{"formula": "B4Rh4Y", "sg": "P4_2/nmc", "xc": "PBE", "formation energy [eV per atom]": -0.6}
{"formula": "CsLa2Br4Cl", "sg": "I4/mcm", "xc": "HSE06+D3", "formation energy [eV per atom]": -2.1}
{"formula": "Cr8Fe3S16", "sg": "C2/m", "xc": "r²SCAN", "formation energy [eV per atom]": -0.9}
{"formula": "LiMnSb", "sg": "P4/nmm", "xc": "r²SCAN+rVV10", "formation energy [eV per atom]": -0.5}